## adsorbed SiCl2CH3 splitting into adsorbed CH3 and SiCl2 on tetragonal MoSi2(110) with Mo/Si termination
r2SCAN+rVV10//rev-vdW-DF2 results
remark: not checked against measurements
reaction energy (each species adsorbed separately): 0.50 eV

## HCl-modified (3.4 nm⁻²) reconstructed a-Si3N4 surface with NH2 and NH, recoil ejection of Cl from the surface, kick along the outward normal to the Cl atom, which has no covalent bonds to the surface and lies 1.36 Å below the highest atom, 1.16 nm² cell at 0 K
r2SCAN molecular dynamics results
remark: not checked against measurements; it's an ion on the surface but leaves neutral, so this includes moving an electron; a learned potential made the glass; from the kinematics of one elastic head-on hit from behind, so not a sputtering threshold
minimum He ion energy to give the threshold recoil: 14.9 eV
minimum Ne ion energy to give the threshold recoil: 5.89 eV
minimum Ar ion energy to give the threshold recoil: 5.46 eV
minimum Kr ion energy to give the threshold recoil: 6.51 eV
minimum Xe ion energy to give the threshold recoil: 8.13 eV
minimum electron energy to give the threshold recoil: 81.4 keV

## (010) β-Ga2O3 hydroxylated to 5.8 bridging and 5.8 terminal OH/nm², surface O atom (bonded to 2 Ga; accepting an H bond from N; 1.8 Å below the adsorbate-free surface's top heavy atom; one of 2 alike) beside reacted Hf(NMe2)4 (turned into C8H26HfN4 (with H2 from the slab, on O)), coverage 0.73 per nm²
HSE06 ΔSCF on r2SCAN+rVV10 geometries results
remark: its lab check passed, but had no case like this; other products may be lower
core-level O 1s binding energy (from the vacuum level of the adsorbate-free surface, calibrated to one measured line): 534.63 eV
core-level O 1s binding-energy shift (relative to the substrate's own line): -1.13 eV

## In-Ga-Zn oxide (amorphous, 1:4:1 metal atomic ratio), O atom (bonded to 2 In and 1 Ga; 3.67 Å from the defect) at interstitial H (charge -1; as a hydroxyl; nearest metals Ga at 2.5 Å, Ga at 2.7 Å, In at 2.7 Å, In at 2.7 Å and Zn at 2.8 Å)
LAK on r2SCAN geometries results
remark: such values missed their lab check; a learned potential made the glass; metals trap two of the electrons, and in HSE06 such forms are almost never as stable as charge +1; includes a lasting rearrangement of the glass
quadrupole coupling C_Q of ¹⁷O: 3.78 MHz